Calculated properties

Cs6K4AgAuBi4 (C2/m) / PET-MAD-S 1.6 (machine-learned potential) / volume: 42.8 Å³ per atom